First-principles data

1. an O vacancy near the interface of amorphous Y2O3 on amorphous SiO2, 0.7 Å into the amorphous Y2O3 from interface 1, total charge +1, reaction: H in the O vacancy → the vacancy + H on a nearby anion: HSE06 + transition-state theory with a kT/h prefactor (remark: one path at one site in one model; not checked against measurements) log₁₀ of the forward reaction rate (s⁻¹) including zero-point energy at 125 °C -20.8, log₁₀ of the forward reaction rate (s⁻¹) including zero-point energy at 400 °C -6.8
2. shorted SrVO3(001)/PbTiO3(001)/SrVO3(001) MFM stack (tetragonal P4mm ferroelectric, VO2 electrode termination), 17 cation planes thick, ending in PbO, cubic perovskite SrVO3 strained to fit the film, abrupt single-domain model, at the interface that the polarization points away from: r2SCAN+rVV10 (remark: not checked against measurements) areal density of Pb(film)–Sr(electrode) contacts 6.6 per nm², minimum Pb(film)–Sr(electrode) interatomic distance d_min 3.99 Å, mean separation of film Pb and electrode Sr atoms in contact across the interface 3.99 Å
3. α-cristobalite SiO2(101) with 4.9 single silanols per nm², surface O atom (bonded to Si, and to Mo of the adsorbate; 0.1 Å above the adsorbate-free surface's top heavy atom) beside the adsorbed product of the step O-H* + MoOCl4 → O-MoOCl3* + HCl, coverage 0.61 per nm²: HSE06 ΔSCF on r2SCAN+rVV10 geometries (remark: its lab check passed, but had no case like this; the product may have lower forms) oxygen 1s ionisation energy referred to the adsorbate-free surface's vacuum level after calibration against a single measured line 538.12 eV, ΔBE(O 1s) vs. the substrate peak 0.17 eV
4. interstitial H in amorphous In-Ga-Zn-O with an In:Ga:Zn atomic ratio of 1:1:2, average over sites: HSE06 (relaxed in HSE06) (remark: a learned potential made the glass; not checked against measurements; some of its traps are shallow in r2SCAN, and may ionise in a larger cell) E(OH beside 2 trapped e⁻) − E(hydride) at charge -1 -0.44 eV
5. isolated neutral He–Ar atom pair, most stable electronic state found within the spin-unrestricted approach: scalar-relativistic r2SCAN excess of α over β electrons at an interatomic distance of 1 Å 0.00, excess of α over β electrons at an interatomic distance of 1.1 Å 0.00, excess of α over β electrons at an interatomic distance of 1.2 Å 0.00, excess of α over β electrons at an interatomic distance of 1.3 Å 0.00, excess of α over β electrons at an interatomic distance of 1.4 Å 0.00, excess of α over β electrons at an interatomic distance of 1.5 Å 0.00
6. wurtzite AlN with In on 16.7% of the cation sites, (0001) film at +3% biaxial strain, one quasi-random Al40In8N48 cell, single domain: PBEsol (remark: not checked against measurements) elastic stiffness constant C11 295 GPa, elastic stiffness constant C12 93 GPa, elastic stiffness constant C13 99 GPa, elastic stiffness constant C33 262 GPa, elastic stiffness constant C44 103 GPa
7. Hf in P63/mmc, no. 194, Co diffusion via vacancies, substitutional on the Hf site, paired with V_Hf: RPBE on r2SCAN geometries (remark: not checked against measurements; a lower path may be missing; may be too low, as another hop didn't converge) migration barrier within the (001) plane 0.75 eV, highest saddle-point energy for solute jumps, relative to the most stable solute–vacancy pair 0.75 eV
8. process SnH(g) + e⁻ → Sn⁺(g) + H(g) + 2e⁻: B2GP-PLYP-D3(BJ)//ωB97X-D3(BJ) (remark: not checked against measurements) thermodynamic threshold energy at 0 K 9.51 eV
9. hydroxylated monoclinic ZrO2(-111), with 4.5 bridging OH per nm², reaction O-H* + ZrCp(NMe2)3 → O-Zr(NMe2)3* + CpH (first ligand exchange), 1.33 nm² cell: HSE06-D3(BJ)//r2SCAN+rVV10 (remark: not checked against measurements) energy of the separated products relative to the separated reactants -2.66 eV, energy of reaction from isolated reactants to adsorbed products, before any product desorbs -3.47 eV, desorption energy of the gas-phase product 0.81 eV
10. ordered Ge0.25Si0.75 in P-4m2, no. 115, O_i, chemically ordered alloy: DD-RSH-CAM (remark: a further charge may be stable; a lower state may be missing; this method missed its lab check) only stable charge state 0.00 e
11. amorphous InGaZnO4 of low density (5.53 g/cm³), O atom (bonded to 2 In and 1 Ga; 2.53 Å from the defect) at an O vacancy holding one H (charge -1; as H on metal; the missing O was bonded to 2 In and 1 Ga; nearest metals In at 1.4 Å, In at 2.1 Å, Ga at 2.7 Å, Ga at 3.2 Å and Zn at 3.2 Å): r2SCAN (remark: not checked against measurements; a learned potential made the glass; it may ionize in a larger cell; metals trap two of the electrons, and in HSE06 such forms are almost never as stable as charge +1; without the cell's charged background, about 0.2 eV higher per unit of positive charge; with the core hole its sign may differ) initial-state contribution to the O 1s binding energy shift from the average over O atoms in the defect-free film -0.46 eV, initial-state O 1s core-level binding energy shift relative to the same atom in the defect-free structure -0.08 eV
12. Si in Fd-3m, no. 227, (100) face, bulk cut at a 1.36 Å interplanar gap to give a 19.0 Å slab, surface reconstructed within a 7.69 Å by 7.69 Å cell, at the Si atom lying farthest out: r2SCAN Bader effective charge Q 0.35 e, nearest-neighbor Si-Si distance 2.332 Å